Simulation summary

cubic MoLuRa2O6 in Fm-3m, (110) slab, 11.8 Å film by r²SCAN+D3(BJ) => density of states within about 0.2 eV of the Fermi energy 0.553 states/eV per atom
ZnCaBa, (110) surface slab, about 11 Å thick, with Eu for the outermost Ba by PBEsol (remark: doubtful) => density of states within about 0.2 eV of the Fermi energy 1.103 states/eV per atom
monoclinic Sc6SiSe5 in C2/m, (010) slab, 17.2 Å film by TM => density of states within about 0.2 eV of the Fermi energy 0.576 states/eV per atom
HfTiMoNi in F-43m, (110) surface, 6.6 Å film by HISS => density of states within about 0.2 eV of the Fermi energy 0.623 states/eV per atom
tetragonal PdMgSrSi2 in I-4m2, (100) slab, 8.5 Å film by PBEsol (remark: doubtful) => density of states within about 0.2 eV of the Fermi energy 0.452 states/eV per atom
Ru4Pt in P63/mmc, (10-10) surface, 7.0 Å film by r2SCAN => density of states within about 0.2 eV of the Fermi energy 1.173 states/eV per atom
tetragonal AuPtCa4 in P4/mmm, (101) slab, 8.1 Å film by mBEEF => density of states within about 0.2 eV of the Fermi energy 0.451 states/eV per atom
orthorhombic Al3CuSc2YGe2 in Amm2, (110) slab, 7.6 Å film by PBEsol => density of states within about 0.2 eV of the Fermi energy 0.584 states/eV per atom